Calculated properties

Crystal, Symmetry, Case, Theory, Remark, Result, observed
TiNi₄GeO₈, "F4̄3m, no. 216", -, rigid-ion Morse (force field), not the ground state, frequency of the lowest Γ-point optical mode (negative values denote imaginary frequencies) 158.2 cm-1, -
SnMg₂GeO₆, "R3, no. 146", -, MACE-MPA-0 (machine-learned potential), without LO-TO splitting, highest-frequency Γ mode without LO–TO splitting 633 cm-1, -
Zr6AlSiC4, P-6m2, -, MACE-MPA-0 (machine-learned potential), -, bulk modulus K 174 GPa, -
GaAlO₃, "Cm, no. 8", -, SCAN, doubtful, hole effective mass (harmonic mean over directions) 2.962 m_e, -
Cr₂S₃ (dichromium trisulfide), "R3̄, no. 148", -, PW91, -, maximum local spin moment 2.578 μ_B, "ordered moment = 1.82 μB (β, for Cr, 4.2 K, Cr III site)"
NbZrBa₂O₆, "P4/mmm, no. 123", -, SevenNet-0 (machine-learned potential), -, cell volume per atom 14.9 A^3/atom, -
Zn₂CdMg₃O₆, "Cm, no. 8", -, PBEsol, -, cell volume per atom 12.6 A^3/atom, -
In₃AsSb₂, "P3m1, no. 156", -, PBE, -, enthalpy of formation -0.14 eV per atom, -
In₄ZnMgO₈, "F4̄3m, no. 216", ε_biax = -3% in the (001) plane, PBE, -, cell volume per atom 12.9 A^3/atom, -
HfZrO₄ (hafnium zirconate), "P4̄m2, no. 115", "ε_biax = +1.5% in the (001) plane, all other strains zero", PBEsol, -, mean nearest-neighbor separation 2.079 angstrom; shortest Hf–neighbor distance in the first coordination shell 2.074 angstrom; longest Hf–neighbour distance in the first coordination sphere 2.074 angstrom, -
Sn₄S₅Se₃, "P3m1, no. 156", -, PBE+D3(BJ), -, enthalpy of formation -0.48 eV per atom, -
LaMnMg2, P4/mmm, -, PBEsol, -, enthalpy of formation 0.22 eV per atom, -